First-principles data

compound	symmetry	functional	remark	result
BaCoTe2O8	C2/m	r2SCAN+U	has imaginary modes	most imaginary phonon frequency -42 cm-1; highest phonon frequency 827 cm-1; highest longitudinal phonon frequency at gamma 824 cm-1
potassium nickel oxide K3NiO2	P42/mnm	DFT-r2SCAN	has imaginary modes	most imaginary phonon frequency -25 cm-1; highest phonon frequency 723 cm-1; highest longitudinal phonon frequency at gamma 720 cm-1
AgCu(BF4)2	P-3m1	DFT-r2SCAN	has imaginary modes	most imaginary phonon frequency -42 cm-1; highest phonon frequency 1156 cm-1; highest longitudinal phonon frequency at gamma 1156 cm-1
Mn(SO4)F	C2/c	r2SCAN+U	has imaginary modes	most imaginary phonon frequency -300 cm-1
tetragonal YOF	P4/nmm	DFT-r2SCAN	has imaginary modes	most imaginary phonon frequency -158 cm-1; highest phonon frequency 645 cm-1; highest longitudinal phonon frequency at gamma 626 cm-1
AsTeSe3	P21/m	r2SCAN+rVV10	has imaginary modes	most imaginary phonon frequency -28 cm-1; highest phonon frequency 243 cm-1
Ge2As2Te5	P-3m1	r2SCAN+rVV10	has imaginary modes	most imaginary phonon frequency -81 cm-1; highest phonon frequency 193 cm-1
cubic double perovskite Sr2InSbO6	-	DFT-r2SCAN	has imaginary modes	most imaginary phonon frequency -172 cm-1; highest phonon frequency 822 cm-1
barium aluminum tantalum sulfide Ba2AlTaS6	R-3m	DFT-r2SCAN	has imaginary modes	most imaginary phonon frequency -64 cm-1; highest phonon frequency 446 cm-1
lanthanum manganese tin oxide La2MnSnO6	R-3	r2SCAN+U	has imaginary modes	most imaginary phonon frequency -33 cm-1; highest phonon frequency 649 cm-1
Ba8Bi4H2O	I4/mmm	r2SCAN+rVV10	has imaginary modes	most imaginary phonon frequency -87 cm-1; highest phonon frequency 870 cm-1; highest longitudinal phonon frequency at gamma 870 cm-1
vaterite CaCO3	C2/c	DFT-r2SCAN	has imaginary modes	most imaginary phonon frequency -62 cm-1; highest phonon frequency 1573 cm-1
barium calcium chromium nitride Ba2CaCrN4	Pmmn	DFT-r2SCAN	has imaginary modes	most imaginary phonon frequency -50 cm-1; highest phonon frequency 883 cm-1; highest longitudinal phonon frequency at gamma 883 cm-1
MgSb4Se7	C2/m	r2SCAN+rVV10	has imaginary modes	most imaginary phonon frequency -40 cm-1; highest phonon frequency 298 cm-1; highest longitudinal phonon frequency at gamma 298 cm-1
zinc niobium fluoride ZnNbF6	C2/m	DFT-r2SCAN	has imaginary modes	most imaginary phonon frequency -30 cm-1; highest phonon frequency 672 cm-1; highest longitudinal phonon frequency at gamma 671 cm-1
thallium calcium oxide Tl2CaO4	Cmcm	DFT-r2SCAN	has imaginary modes	most imaginary phonon frequency -47 cm-1; highest phonon frequency 569 cm-1; highest longitudinal phonon frequency at gamma 569 cm-1
barium iridium vanadium oxide BaIrV2O8	P-3	DFT-r2SCAN	has imaginary modes	most imaginary phonon frequency -228 cm-1
zirconium niobium oxide ZrNbO4	P21/c	DFT-r2SCAN	has imaginary modes	most imaginary phonon frequency -68 cm-1
barium dysprosium cobalt oxide BaDy2CoO5	Immm	r2SCAN+U	has imaginary modes	most imaginary phonon frequency -48 cm-1; highest phonon frequency 823 cm-1; highest longitudinal phonon frequency at gamma 823 cm-1
SrZr(PO4)2	C2/m	DFT-r2SCAN	has imaginary modes	most imaginary phonon frequency -59 cm-1; highest phonon frequency 1208 cm-1; highest longitudinal phonon frequency at gamma 1207 cm-1
SrCa2(PO4)2	R-3m	DFT-r2SCAN	has imaginary modes	most imaginary phonon frequency -113 cm-1; highest phonon frequency 1149 cm-1; highest longitudinal phonon frequency at gamma 1149 cm-1
Ba3CaGe2O6	P-3m1	DFT-r2SCAN	has imaginary modes	most imaginary phonon frequency -27 cm-1; highest phonon frequency 718 cm-1
BaNiS2	P4/nmm	DFT-r2SCAN	has imaginary modes	most imaginary phonon frequency -38 cm-1
V2MoSe2S4	P3m1	r2SCAN+rVV10	has imaginary modes	most imaginary phonon frequency -13 cm-1
silver titanium sulfide Ag3TiS4	P-43m	r2SCAN+rVV10	has imaginary modes	most imaginary phonon frequency -10 cm-1; highest phonon frequency 410 cm-1
Ba3ZnRuIrO9	P-3m1	DFT-r2SCAN	has imaginary modes	most imaginary phonon frequency -574 cm-1
cesium tantalum chloride Cs2TaCl6	Fm-3m	r2SCAN+rVV10	has imaginary modes	most imaginary phonon frequency -258 cm-1; highest phonon frequency 341 cm-1
dibismuth tricarbonate	I213	DFT-r2SCAN	has imaginary modes	most imaginary phonon frequency -55 cm-1; highest phonon frequency 1528 cm-1; highest longitudinal phonon frequency at gamma 1526 cm-1
simple cubic elemental bismuth	-	r2SCAN+rVV10	has imaginary modes	most imaginary phonon frequency -96 cm-1; highest phonon frequency 90 cm-1
dicobalt trisulfate	R-3c	r2SCAN+U	has imaginary modes	most imaginary phonon frequency -173 cm-1; highest phonon frequency 1252 cm-1; highest longitudinal phonon frequency at gamma 1252 cm-1
BaCaBi4O8	R3m	DFT-r2SCAN	has imaginary modes	most imaginary phonon frequency -171 cm-1; highest phonon frequency 536 cm-1; highest longitudinal phonon frequency at gamma 536 cm-1
K3YSi2O7	P63/mmc	DFT-r2SCAN	has imaginary modes	most imaginary phonon frequency -45 cm-1; highest phonon frequency 1107 cm-1